Simulation summary

Task: estimate the DFT-r2SCAN result for AlGe3N5 (space group #4).
Answer: volume 12.1 Å³ per atom

Q: What does r²SCAN+rVV10 give for MoSi2O7 (space group #4)?
A: The volume is 13.0 Å³ per atom.